Calculated properties

[DFT (r2SCAN)] AgScSe2 in P212121: C11 = 87.6 GPa, C12 = 43.0 GPa, C13 = 49.4 GPa, C22 = 92.2 GPa, C23 = 57.6 GPa, C33 = 105 GPa
[DFT (r2SCAN)] Cu4YCaSi4 in P4/mmm, #123: C11 = 209 GPa, C12 = 45.3 GPa, C13 = 76.6 GPa, C33 = 207 GPa, C44 = 80.0 GPa, C66 = 57.9 GPa
[DFT (r2SCAN)] Rh6CrW in P-6m2, #187: C11 = 467 GPa, C12 = 173 GPa, C13 = 165 GPa, C33 = 517 GPa, C44 = 102 GPa
[r2SCAN+rVV10] C2H6N2S in P-1, #2: C44 = 11.2 GPa, C55 = 7.1 GPa, C66 = 5.8 GPa, C14 = 3.8 GPa, C15 = -0.8 GPa, C16 = 0.7 GPa
[DFT (r2SCAN)] ordered In1.75Ga0.25O3 in C2/c, #15: C44 = 70.5 GPa, C55 = 67.6 GPa, C66 = 65.3 GPa, C15 = -0.4 GPa, C25 = 0.3 GPa, C35 = 0.2 GPa
[DFT (r2SCAN)] WErO4Br in P-1, #2: C24 = 5.0 GPa, C25 = -1.6 GPa, C26 = 2.2 GPa, C34 = 3.8 GPa, C35 = 4.0 GPa, C36 = 0.8 GPa
[r2SCAN+rVV10] SnBa2Te3 in C2/c, #15: C46 = -1.8 GPa
[DFT (r2SCAN)] AlZn3Nb2 in R-3m, #166: C11 = 302 GPa, C12 = 91.2 GPa, C13 = 85.9 GPa, C33 = 274 GPa, C44 = 114 GPa, C14 = -2.8 GPa